First-principles data

## aqueous-phase Ge–H bond scission in GeH3-H by water (aided by H3PO4), direct mechanism with no adduct intermediate, 3 additional explicit waters, etchant concentration 1 mol/L
LC-ωPBE-D3(BJ)/SMD//B3LYP-D4 results
remark: this method missed its lab check
Gibbs energy of the reactant complex relative to the separated reactants (25 °C): 31.3 kJ/mol
Gibbs energy of the transition state relative to the separated reactants (Ge-O forms, Ge-H breaks and 2 H transfers, 25 °C): 162.8 kJ/mol
Gibbs energy of the product complex relative to the separated reactants (25 °C): 22.5 kJ/mol

## RuCp2/Ru(10-10) adsorption system with no coadsorbates, coverage 1.09 per nm², reacted: split into RuC10H9 (on Ru) and H (on Ru), 4 Ru-C and 1 C-H bonds opened
rev-vdW-DF2 results
remark: the same calculation in r2SCAN+rVV10 missed its lab check; other products may be lower
reactive adsorption energy from the gas (negative if exothermic): -3.97 eV

## bond scission of adsorbed SiHCl3 that gives SiCl3* and H* on copper (111)
rev-vdW-DF2 results
Si-H distance in the transition state (breaking bond): 1.63 Å
magnitude of the transition state's imaginary frequency (rigid slab): 130 cm-1
net Bader charge on the adsorbate in the transition state: -0.13 e
zero-point correction to the forward barrier: -0.07 eV

## amorphous HfO2 surface with F at an areal density of 6.7 atoms/nm², surface O atom (bonded to 3 Hf, and to B of the adsorbate; 2.7 Å below the adsorbate-free surface's top heavy atom) beside intact adsorbed BF3, adsorbate coverage of 0.84 per nm²
r2SCAN+rVV10 results
remark: one small patch, and a learned potential made the glass; the surface is metastable, as it has a lower form
shortest bond length O-Hf: 2.21 Å
longest bond length O-Hf: 2.34 Å
bond length O-B (to the adsorbate): 1.46 Å

## reaction Ni(CH2CHCH2)(Cp)* + H* → Ni(CH2CHCH2)* + CpH* on Ni/Si-terminated NiSi(010) (axes b < a < c)
harmonic transition-state theory on RPBE//rev-vdW-DF2 results
remark: the saddle is only one stage's, and another may be higher; DFT didn't follow the whole path
log10 of the backward rate constant in s⁻¹ (300 °C, per site at unit coverages): -9.8

## Ga-Zn-O in the amorphous phase (Ga:Zn at. ratio 5:1), O atom (bonded to 3 Ga at 1.84 to 1.92 Å), melt-quench model no. 4, without defects
LAK on r2SCAN geometries results
remark: such values missed their lab check; a learned potential made the glass
quadrupole coupling C_Q of ¹⁷O: 5.93 MHz

## bare monoclinic ZrO2(-111), surface Zr atom (bonded to 6 O, and to Cl of the adsorbate; 1.3 Å below the adsorbate-free surface's top heavy atom; one of 4 alike) beside the adsorbed product of the step TiCl3* → TiCl2* + Cl* (earlier: TiCl4 dissociates at its bond to Cl), coverage 0.75 per nm²
r2SCAN on r2SCAN+rVV10 geometries results
remark: the product may have lower forms
Bader charge of Zr (ground state): 2.62 e
Bader charge of Zr (with the core hole, counting its charge): 2.65 e
range of the initial-state Zr 3d5/2 shifts over the like atoms (highest less lowest): 0.35 eV

## the reaction HCOOH* + Br* → HCOO* + HBr* on Mo(321) precovered with 6.3 Br per nm², 1.11 nm² cell
optB88-vdW//rev-vdW-DF2 results
remark: the same calculation in rev-vdW-DF2 missed its lab check on clean surfaces' barriers; the layer rearranges into a higher form than its reference, and a lower one may exist
activation barrier from the separately adsorbed reactants: 1.14 eV
reverse activation barrier from the separately adsorbed products: 0.30 eV

## O vacancy with 2 added F atoms near the amorphous La2O3/amorphous SiO2 interface, 1.8 Å into the a-La2O3 from interface 1
HSE06 results
remark: one site in one model; a nearby site is lower; a lower state of another sort isn't counted; includes a wider rearrangement of the stack; not checked against measurements
binding energy (positive if bound) relative to 2 free F atoms (charge +1 before and after): 11.03 eV

## interstitial Ga in amorphous TaB2, inserted into the largest voids, then relaxed, average over sites
r2SCAN results
remark: not checked against measurements; a learned potential made the glass; an estimate, as the glass settled further at some sites
solution energy (against bulk Ga): 1.42 eV

## a-InGaZnO4 (cooling rate 3 K/ps), metal with a share of the trapped electrons at interstitial H (charge -1; with two electrons trapped on metals)
HSE06 on r2SCAN geometries results
remark: such values missed their lab check, which had only other elements; a learned potential made the glass; most sites may ionize in a larger cell; some sites aren't minima in HSE06; most sites include a lasting rearrangement of the glass; most sites are probably less stable than at charge +1
size of the quadrupole coupling C_Q of ¹¹⁵In (mean over the 7 sites where it's bonded to 5 O): 235 MHz

## Si-O bond breaking in silicon oxynitride (modeled by the cluster Si(OH)3-OSi(NH2)3) by H2O with assistance from H3PO4 in aqueous solution, associative pathway, 3 additional explicit waters, etchant concentration 1 mol/L
r2SCAN-D4/SMD//B3LYP-D4 results
remark: this method missed its lab check
Gibbs energy barrier at 25 °C (largest rise from the reactants or any minimum reached first): 85.6 kJ/mol
log10 of the Eyring rate per bond in s⁻¹ (25 °C, 1 mol/L of etchant): -2.2